First-principles data

* Al substituting for one N atom 0.8 Å below the N-terminated (10-11) surface of TaN in the ε phase, Al relaxes off the site: rev-vdW-DF2 closest aluminum–tantalum contact distance 2.69 angstrom